First-principles data

## VCoGa2 [No. 225]
HSE06 hybrid DFT results
computed band-gap energy: 0.00 eV

## NaNd3CuHf(SO4)4(TeO3)4 [No. 1]
r²SCAN+U results
remark: 4f moments left out; the magnetic order is undecided
max. atomic moment: 0.73 μB
J_s: 0.02 T
magnetic energy difference ΔE = E_other − E_FM (lowest-energy other order): 0.0 meV per magnetic atom

## GdHS [P-6m2]
HSE06 hybrid DFT results
computed band-gap energy: 2.50 eV

## τ-manganese aluminum
r2SCAN meta-GGA results
ρ: 4.90 g/cc
energy above the lowest-energy combination of other phases: -66 meV/atom
cohesive energy E_c: 3.73 eV per atom
electronic density of states at the Fermi level N(E_F): 0.36 per eV per atom
measured: MnAl (τ (L1_0), P4/mmm): density = 5.2 g/cm³